Computed values

formula & space group & theory & result \\
\hline
rhombohedral Sc$_{8}$C$_{3}$S$_{4}$F & No. 166 & r²SCAN & unscreened plasma energy of free electrons 3.25 eV; least unscreened plasma energy over polarisations 3.13 eV; lowest plasmon 11.77 eV; sunlight absorbed by an opaque piece 63 %; daylight through a 10 nm film 51 %; width of hyperbolic range 0.00 eV \\
monoclinic LaAg$_{2}$Sn$_{2}$ & No. 11 & r²SCAN & interband ε2 (0.5 eV) 68; interband ε2 (0.75 eV) 32; interband ε2 (1 eV) 25; interband ε2 (1.25 eV) 24; interband ε2 (1.5 eV) 23; interband ε2 (2 eV) 19 \\